wurtzite CdS (P63mc) with In on 1.39% of the Cd sites (2.8×10²⁰ cm⁻³), periodic array of neutral dopants, at the undoped r2SCAN+rVV10 lattice, no spin-orbit coupling by TASK on r2SCAN geometries (remark: the same calculation in HSE06 missed its lab check) -> calculated carrier-induced bandgap shift at matched electron density (undoped host, uniform neutralising background) -0.025 eV, optical band gap widening (undoped host, same electron concentration, jellium background) 0.642 eV, optical effective mass of the undoped host with the same number of electrons added in a jellium background 0.330 mₑ, unscreened free-carrier plasma energy of the undoped crystal with as many electrons and a uniform neutralising background 1.08 eV
Si-doped α-Ga₂O₃ (space group R-3c), 1.56% Si on the Ga sublattice, 6.5×10²⁰ cm⁻³, periodic array of neutral dopants, at the undoped r2SCAN lattice, no spin-orbit coupling by LAK on r2SCAN geometries (remark: the same calculation in HSE06 missed its lab check) -> calculated carrier-induced bandgap shift at matched electron density (undoped host, uniform neutralising background) -0.006 eV, optical effective mass of the undoped host with the same number of electrons added in a jellium background 0.376 mₑ, unscreened free-carrier plasma energy of the undoped crystal with as many electrons and a uniform neutralising background 1.54 eV
MgZnO₂ in space group Pmc2₁ with 3.12% Si substitution on the Zn sublattice, 6.6×10²⁰ cm⁻³, ordered alloy, periodic array of neutral dopants, at the undoped r2SCAN lattice, no spin-orbit coupling by TASK on r2SCAN geometries (remark: the same calculation in HSE06 missed its lab check) -> calculated carrier-induced bandgap shift at matched electron density (undoped host, uniform neutralising background) -0.094 eV, optical band gap widening (undoped host, same electron concentration, jellium background) 0.950 eV, optical effective mass of the undoped host with the same number of electrons added in a jellium background 0.511 mₑ, unscreened free-carrier plasma energy of the undoped crystal with as many electrons and a uniform neutralising background 1.89 eV
GaN (P63mc) with Zr on 1.39% of the Ga sites (6.1×10²⁰ cm⁻³), periodic array of neutral dopants, at the undoped r2SCAN lattice, no spin-orbit coupling by TASK on r2SCAN geometries (remark: the same calculation in HSE06 missed its lab check) -> calculated carrier-induced bandgap shift at matched electron density (undoped host, uniform neutralising background) -0.024 eV, optical band gap widening (undoped host, same electron concentration, jellium background) 1.050 eV, optical effective mass of the undoped host with the same number of electrons added in a jellium background 0.362 mₑ, unscreened free-carrier plasma energy of the undoped crystal with as many electrons and a uniform neutralising background 1.53 eV
InSb:Ge (F-43m, N_Ge = 2.3×10²⁰ cm⁻³, 1.56% of Sb sites), periodic array of neutral dopants, at the undoped r2SCAN+rVV10 lattice, no spin-orbit coupling by TASK on r2SCAN geometries (remark: the same calculation in HSE06 missed its lab check) -> calculated bandgap shift of the undoped host with the same number of holes and a uniform compensating background 0.002 eV, increase in the optical gap ΔEg,opt (undoped host, equal hole density in jellium) 0.272 eV, optical effective mass m*_opt of the dopant-free host with as many holes and a uniform neutralizing background 0.353 mₑ, unscreened free-carrier plasma energy of the dopant-free host under p-type jellium doping to the same carrier concentration 0.938 eV
2H-WSe2 (P63/mmc) with Sb on 6.25% of the Se sites (2.0×10²¹ cm⁻³), bulk layered crystal, periodic array of neutral dopants, at the undoped r2SCAN+rVV10 lattice, no spin-orbit coupling by HSE06 on r2SCAN+rVV10 geometries (remark: this method missed its lab check) -> calculated bandgap shift of the undoped host with the same number of holes and a uniform compensating background -0.036 eV
Ge-substituted R3m InGaZnO₄ (Ga-site fraction 4%, dopant density 4.9×10²⁰ cm⁻³), crystal with Ga and Zn in separate layers, periodic array of neutral dopants, at the undoped r2SCAN lattice, no spin-orbit coupling by r2SCAN (remark: the same calculation in HSE06 missed its lab check) -> calculated carrier-induced bandgap shift at matched electron density (undoped host, uniform neutralising background) -0.001 eV, optical band gap widening (undoped host, same electron concentration, jellium background) 0.795 eV, optical effective mass of the undoped host with the same number of electrons added in a jellium background 0.354 mₑ, unscreened free-carrier plasma energy of the undoped crystal with as many electrons and a uniform neutralising background 1.38 eV
GaSb:Zn (F-43m, N_Zn = 2.7×10²⁰ cm⁻³, 1.56% of Ga sites), periodic array of neutral dopants, at the undoped r2SCAN+rVV10 lattice, no spin-orbit coupling by TASK on r2SCAN geometries (remark: the same calculation in HSE06 missed its lab check) -> calculated bandgap shift of the undoped host with the same number of holes and a uniform compensating background 0.000 eV, increase in the optical gap ΔEg,opt (undoped host, equal hole density in jellium) 0.321 eV, optical effective mass m*_opt of the dopant-free host with as many holes and a uniform neutralizing background 0.293 mₑ, unscreened free-carrier plasma energy of the dopant-free host under p-type jellium doping to the same carrier concentration 1.14 eV
γ-InSe (R3m) with Si on 6.25% of the In sites (1.1×10²¹ cm⁻³), bulk layered crystal, periodic array of neutral dopants, site beside 3 Se and 1 In (in its layer's upper half, along z), at the undoped r2SCAN+rVV10 lattice, site symmetry 3m, no spin-orbit coupling by r2SCAN on r2SCAN+rVV10 geometries (remark: the same calculation in HSE06 missed its lab check; another form is close in energy, and other methods may prefer it) -> calculated carrier-induced bandgap shift at matched electron density (undoped host, uniform neutralising background) -0.010 eV
Ia-3 In₂O₃ with 4.8×10²⁰ Hf atoms/cm³ occupying 1.56% of the In positions, periodic array of neutral dopants, site beside 6 O, at the undoped r2SCAN lattice, site symmetry 2, no spin-orbit coupling by r2SCAN (remark: the same calculation in HSE06 missed its lab check; another form is close in energy, and other methods may prefer it) -> calculated carrier-induced bandgap shift at matched electron density (undoped host, uniform neutralising background) -0.009 eV, optical band gap widening (undoped host, same electron concentration, jellium background) 0.846 eV, optical effective mass of the undoped host with the same number of electrons added in a jellium background 0.329 mₑ, unscreened free-carrier plasma energy of the undoped crystal with as many electrons and a uniform neutralising background 1.41 eV
InP:Mn (F-43m, N_Mn = 6.1×10²⁰ cm⁻³, 3.12% of In sites), periodic array of neutral dopants, at the undoped r2SCAN+rVV10 lattice, site symmetry -43m, no spin-orbit coupling by r2SCAN (remark: the same calculation in HSE06 missed its lab check) -> calculated bandgap shift of the undoped host with the same number of holes and a uniform compensating background 0.012 eV, increase in the optical gap ΔEg,opt (undoped host, equal hole density in jellium) 0.336 eV, optical effective mass m*_opt of the dopant-free host with as many holes and a uniform neutralizing background 0.515 mₑ, unscreened free-carrier plasma energy of the dopant-free host under p-type jellium doping to the same carrier concentration 1.28 eV
Ta-substituted R3m InGaZnO₄ (Zn-site fraction 6.25%, dopant density 7.7×10²⁰ cm⁻³), crystal with Ga and Zn in separate layers, periodic array of neutral dopants, at the undoped r2SCAN lattice, site symmetry m, no spin-orbit coupling by LAK on r2SCAN geometries (remark: the same calculation in HSE06 missed its lab check) -> calculated carrier-induced bandgap shift at matched electron density (undoped host, uniform neutralising background) 0.030 eV, optical band gap widening (undoped host, same electron concentration, jellium background) 1.748 eV, optical effective mass of the undoped host with the same number of electrons added in a jellium background 0.597 mₑ, unscreened free-carrier plasma energy of the undoped crystal with as many electrons and a uniform neutralising background 2.31 eV
crystalline InGaZnO₄ (R3m) at a substitutional P doping level of 1.4×10²¹/cm³ (Ga-site fraction 11.1%), crystal with Ga and Zn in separate layers, periodic array of neutral dopants, at the undoped r2SCAN lattice, site symmetry m, no spin-orbit coupling by r2SCAN (remark: the same calculation in HSE06 missed its lab check; another form is close in energy, and other methods may prefer it) -> calculated carrier-induced bandgap shift at matched electron density (undoped host, uniform neutralising background) -0.001 eV, optical band gap widening (undoped host, same electron concentration, jellium background) 1.893 eV, optical effective mass of the undoped host with the same number of electrons added in a jellium background 0.633 mₑ, unscreened free-carrier plasma energy of the undoped crystal with as many electrons and a uniform neutralising background 2.44 eV
α-Ga₂O₃:Si (R-3c) with Si_Ga on 3.12% of Ga sites, 1.3×10²¹ cm⁻³, periodic array of neutral dopants, at the undoped r2SCAN lattice, no spin-orbit coupling by LAK on r2SCAN geometries (remark: the same calculation in HSE06 missed its lab check) -> calculated carrier-induced bandgap shift at matched electron density (undoped host, uniform neutralising background) -0.014 eV, optical effective mass of the undoped host with the same number of electrons added in a jellium background 0.438 mₑ, unscreened free-carrier plasma energy of the undoped crystal with as many electrons and a uniform neutralising background 2.02 eV
γ-InSe in space group R3m with As on 2% of its Se sites, N(As) = 3.4×10²⁰ cm⁻³, bulk layered crystal, periodic array of neutral dopants, site beside 3 In (in its layer's lower half, along z), at the undoped r2SCAN+rVV10 lattice, site symmetry 3m, no spin-orbit coupling by LAK on r2SCAN+rVV10 geometries (remark: the same calculation in HSE06 missed its lab check; another form is close in energy, and other methods may prefer it) -> calculated bandgap shift of the undoped host with the same number of holes and a uniform compensating background 0.007 eV, increase in the optical gap ΔEg,opt (undoped host, equal hole density in jellium) 0.467 eV, optical effective mass m*_opt of the dopant-free host with as many holes and a uniform neutralizing background 0.505 mₑ, unscreened free-carrier plasma energy of the dopant-free host under p-type jellium doping to the same carrier concentration 0.963 eV
Nb-substituted R3m InGaZnO₄ (Ga-site fraction 4%, dopant density 4.9×10²⁰ cm⁻³), crystal with Ga and Zn in separate layers, periodic array of neutral dopants, at the undoped r2SCAN lattice, site symmetry m, no spin-orbit coupling by LAK on r2SCAN geometries (remark: the same calculation in HSE06 missed its lab check) -> calculated carrier-induced bandgap shift at matched electron density (undoped host, uniform neutralising background) 0.012 eV, optical band gap widening (undoped host, same electron concentration, jellium background) 1.133 eV, optical effective mass of the undoped host with the same number of electrons added in a jellium background 0.415 mₑ, unscreened free-carrier plasma energy of the undoped crystal with as many electrons and a uniform neutralising background 1.81 eV